DFT results

Calculations on a (010)-oriented surface of Ca5As4P4 (C2/m) (Ca-terminated, with CaAs2 beneath, from the bulk band edges) with r²SCAN yield an electron affinity of 2.53 eV.

Calculations on a (10-1)-oriented surface of Ba2SnS4 (P2_1/c) (terminated by 2 S, with S beneath, from the bulk band edges) with HSE yield an electron affinity of 3.44 eV.